DFT results

Within BEEF-vdW, the (110) face of AgZnZr4 (P4/mmm, tetragonal) (t_film = 4.6 Å) is found to have a near-Fermi-level density of states (DOS, window half-width ≈ 0.2 eV) of 1.429 states/eV per atom.
Within r2SCANh, Rh substituting for W in Ba3W2O9 (R-3c) (1 in 4) (remark: doubtful) is found to have a calculated width of the largest electronic gap close to EF of 2.163 eV.
The (010) face of CoFe3Ni6 (P2_1/m, monoclinic) (t_film = 8.0 Å) was studied in r2SCAN meta-GGA, where its average nearest-neighbor distance equals 2.420 Å, its slab thickness between the outermost nuclei equals 6.116 Å and its shortest interatomic distance d_min equals 2.377 Å.
Within optB88-vdW, the (100) surface of NbMoN (P4/nmm) (12.3 Å film) is found to have a near-Fermi-level density of states (DOS, window half-width ≈ 0.2 eV) of 0.509 states/eV per atom.